Simulation summary

YSiGe (P63/mmc) was studied in HSE06 (remark: doubtful), where its density of states N(E) averaged over approximately EF ± 0.2 eV equals 0.481 states/eV per atom.

Within r²SCAN, indium monosulfide (InS) (F-43m, No. 216) (under an applied pressure of 1.5 GPa) is found to have a density of 4.133 g/cm^3, a mean distance to the closest neighbouring atom of 2.676 angstrom and a shortest distance between indium and a neighbouring atom of 2.676 angstrom. As measured, InS (Pnnm) at ambient pressure has a density of 5.18 g/cm³.

CdBa2Se2F2 (P-4m2, No. 115) (strained +1.2% in shear between [100] and [001]) was studied in GGA-PBEsol, where its conduction-band effective mass equals 0.29 m_0.

Ti3SiC (Pm-3m, No. 221) was studied in SevenNet-l3i5 (machine-learned potential), where its bulk modulus B equals 157 GPa.